C2H4 adsorbed on Mo/Si-terminated tetragonal MoSi2(110)
functional: rev-vdW-DF2
remark: this method missed its lab check on binding energies
free energy of adsorption with harmonic vibrational contributions at 200 °C and 10 Pa: 0.01 eV
free energy of adsorption with harmonic vibrational contributions at 300 °C and 10 Pa: 0.28 eV
free energy of adsorption with harmonic vibrational contributions at 400 °C and 10 Pa: 0.54 eV

TaI5 adsorbate on Al3Ta(110), Al-terminated
functional: r2SCAN+rVV10//rev-vdW-DF2
remark: the same calculation in rev-vdW-DF2 missed its lab check on binding energies; some starts fell apart, so it may be short-lived
free energy of adsorption with harmonic vibrational contributions at 200 °C and 10 Pa: -1.46 eV
free energy of adsorption with harmonic vibrational contributions at 300 °C and 10 Pa: -1.18 eV
free energy of adsorption with harmonic vibrational contributions at 400 °C and 10 Pa: -0.90 eV

Al(dmap)(CH3)2 adsorbed on Ni(111), dmap: 1-dimethylamino-2-propoxide
functional: r2SCAN+rVV10//rev-vdW-DF2
remark: the same calculation in rev-vdW-DF2 missed its lab check on binding energies
free energy of adsorption with harmonic vibrational contributions at 200 °C and 10 Pa: -0.12 eV
free energy of adsorption with harmonic vibrational contributions at 300 °C and 10 Pa: 0.16 eV
free energy of adsorption with harmonic vibrational contributions at 400 °C and 10 Pa: 0.43 eV

SiH3N(C(CH3)(NCH(CH3)2))(CH(CH3)2) on Si-terminated NiSi2(111)
functional: rev-vdW-DF2
remark: this method missed its lab check on binding energies
free energy of adsorption with harmonic vibrational contributions at 200 °C and 10 Pa: 0.76 eV
free energy of adsorption with harmonic vibrational contributions at 300 °C and 10 Pa: 1.05 eV
free energy of adsorption with harmonic vibrational contributions at 400 °C and 10 Pa: 1.33 eV

SiH2Cl2 on the (110) surface of molybdenum
functional: r2SCAN+rVV10//rev-vdW-DF2
remark: the same calculation in rev-vdW-DF2 missed its lab check on binding energies; some starts fell apart, so it may be short-lived
free energy of adsorption with harmonic vibrational contributions at 200 °C and 10 Pa: -1.66 eV
free energy of adsorption with harmonic vibrational contributions at 300 °C and 10 Pa: -1.41 eV
free energy of adsorption with harmonic vibrational contributions at 400 °C and 10 Pa: -1.15 eV

Al(CH2CHCH2)Cl2 adsorbed on the Al/Rh-terminated RhAl(110) surface
functional: optB88-vdW//rev-vdW-DF2
remark: the same calculation in rev-vdW-DF2 missed its lab check on binding energies
free energy of adsorption with harmonic vibrational contributions at 200 °C and 10 Pa: -0.99 eV
free energy of adsorption with harmonic vibrational contributions at 300 °C and 10 Pa: -0.69 eV
free energy of adsorption with harmonic vibrational contributions at 400 °C and 10 Pa: -0.39 eV

Ru(CH2CHCH2)2(cod) adsorbed on Ru(0001), cod: 1,5-cyclooctadiene
functional: rev-vdW-DF2
remark: this method missed its lab check on binding energies
free energy of adsorption with harmonic vibrational contributions at 200 °C and 10 Pa: -0.21 eV
free energy of adsorption with harmonic vibrational contributions at 300 °C and 10 Pa: 0.06 eV
free energy of adsorption with harmonic vibrational contributions at 400 °C and 10 Pa: 0.33 eV

BH3 adsorbed on Rh(111)
functional: rev-vdW-DF2
remark: this method missed its lab check on binding energies
free energy of adsorption with harmonic vibrational contributions at 200 °C and 10 Pa: -1.54 eV
free energy of adsorption with harmonic vibrational contributions at 300 °C and 10 Pa: -1.29 eV
free energy of adsorption with harmonic vibrational contributions at 400 °C and 10 Pa: -1.05 eV

atomic I adsorbed on Ru/Si-terminated CsCl-type RuSi(110)
functional: optB88-vdW//rev-vdW-DF2
remark: the same calculation in rev-vdW-DF2 missed its lab check on binding energies
free energy of adsorption with harmonic vibrational contributions at 200 °C and 10 Pa: -1.68 eV
free energy of adsorption with harmonic vibrational contributions at 300 °C and 10 Pa: -1.48 eV
free energy of adsorption with harmonic vibrational contributions at 400 °C and 10 Pa: -1.28 eV

AlH2Cl adsorbed on the Al/Ir-terminated IrAl(110) surface
functional: RPBE//rev-vdW-DF2
remark: the same calculation in rev-vdW-DF2 missed its lab check on binding energies; a bond is so stretched that an adsorbate may be little more than its pieces
free energy of adsorption with harmonic vibrational contributions at 200 °C and 10 Pa: -1.84 eV
free energy of adsorption with harmonic vibrational contributions at 300 °C and 10 Pa: -1.59 eV
free energy of adsorption with harmonic vibrational contributions at 400 °C and 10 Pa: -1.35 eV

Al(C2H5)2Cl adsorbed at the Al-terminated γ-TiAl(110) surface
functional: optB88-vdW//rev-vdW-DF2
remark: the same calculation in rev-vdW-DF2 missed its lab check on binding energies; some starts fell apart, so it may be short-lived
free energy of adsorption with harmonic vibrational contributions at 200 °C and 10 Pa: -0.08 eV
free energy of adsorption with harmonic vibrational contributions at 300 °C and 10 Pa: 0.21 eV
free energy of adsorption with harmonic vibrational contributions at 400 °C and 10 Pa: 0.50 eV

HCHO adsorbed on the Al/Ni-terminated NiAl(110) surface
functional: r2SCAN+rVV10//rev-vdW-DF2
remark: the same calculation in rev-vdW-DF2 missed its lab check on binding energies
free energy of adsorption with harmonic vibrational contributions at 200 °C and 10 Pa: -0.08 eV
free energy of adsorption with harmonic vibrational contributions at 300 °C and 10 Pa: 0.18 eV
free energy of adsorption with harmonic vibrational contributions at 400 °C and 10 Pa: 0.44 eV

TiI4 adspecies on the Si termination of C54 TiSi2(111)
functional: r2SCAN+rVV10//rev-vdW-DF2
remark: the same calculation in rev-vdW-DF2 missed its lab check on binding energies; some starts fell apart, so it may be short-lived
free energy of adsorption with harmonic vibrational contributions at 200 °C and 10 Pa: -0.06 eV
free energy of adsorption with harmonic vibrational contributions at 300 °C and 10 Pa: 0.21 eV
free energy of adsorption with harmonic vibrational contributions at 400 °C and 10 Pa: 0.48 eV

CO2 on β-Mo2N(001) with both Mo and N atoms in the terminating layer
functional: RPBE//rev-vdW-DF2
remark: the same calculation in rev-vdW-DF2 missed its lab check on binding energies
free energy of adsorption with harmonic vibrational contributions at 200 °C and 10 Pa: 0.24 eV
free energy of adsorption with harmonic vibrational contributions at 300 °C and 10 Pa: 0.49 eV
free energy of adsorption with harmonic vibrational contributions at 400 °C and 10 Pa: 0.74 eV

Al(Me-amd)I2/Al3Sc(111) (Al/Sc termination), Me-amd: N,N'-dimethylacetamidinate
functional: rev-vdW-DF2
remark: this method missed its lab check on binding energies; an adsorbate has partly split; some starts fell apart, so it may be short-lived
free energy of adsorption with harmonic vibrational contributions at 200 °C and 10 Pa: -0.52 eV
free energy of adsorption with harmonic vibrational contributions at 300 °C and 10 Pa: -0.20 eV
free energy of adsorption with harmonic vibrational contributions at 400 °C and 10 Pa: 0.11 eV

TiCl4 adsorbate on Al3Ti(110), Al-terminated
functional: r2SCAN+rVV10//rev-vdW-DF2
remark: the same calculation in rev-vdW-DF2 missed its lab check on binding energies
free energy of adsorption with harmonic vibrational contributions at 200 °C and 10 Pa: -1.12 eV
free energy of adsorption with harmonic vibrational contributions at 300 °C and 10 Pa: -0.85 eV
free energy of adsorption with harmonic vibrational contributions at 400 °C and 10 Pa: -0.59 eV

SiCl(CH3)3 on the (111) surface of iridium
functional: optB88-vdW//rev-vdW-DF2
remark: the same calculation in rev-vdW-DF2 missed its lab check on binding energies
free energy of adsorption with harmonic vibrational contributions at 200 °C and 10 Pa: 0.48 eV
free energy of adsorption with harmonic vibrational contributions at 300 °C and 10 Pa: 0.71 eV
free energy of adsorption with harmonic vibrational contributions at 400 °C and 10 Pa: 0.95 eV

CH3CHCH2 adsorbed on the Hf/N-terminated HfN(100) surface
functional: r2SCAN+rVV10//rev-vdW-DF2
remark: the same calculation in rev-vdW-DF2 missed its lab check on binding energies; the program warned about an electronic state
free energy of adsorption with harmonic vibrational contributions at 200 °C and 10 Pa: -0.18 eV
free energy of adsorption with harmonic vibrational contributions at 300 °C and 10 Pa: 0.09 eV
free energy of adsorption with harmonic vibrational contributions at 400 °C and 10 Pa: 0.35 eV

SiI4 adsorbed on Ni/Si-terminated NiSi(111)
functional: r2SCAN+rVV10//rev-vdW-DF2
remark: the same calculation in rev-vdW-DF2 missed its lab check on binding energies; some starts fell apart, so it may be short-lived
free energy of adsorption with harmonic vibrational contributions at 200 °C and 10 Pa: 0.48 eV
free energy of adsorption with harmonic vibrational contributions at 300 °C and 10 Pa: 0.74 eV
free energy of adsorption with harmonic vibrational contributions at 400 °C and 10 Pa: 1.00 eV

I(ads) on Cu(111)
functional: RPBE//rev-vdW-DF2
remark: the same calculation in rev-vdW-DF2 missed its lab check on binding energies
free energy of adsorption with harmonic vibrational contributions at 200 °C and 10 Pa: -1.25 eV
free energy of adsorption with harmonic vibrational contributions at 300 °C and 10 Pa: -1.05 eV
free energy of adsorption with harmonic vibrational contributions at 400 °C and 10 Pa: -0.84 eV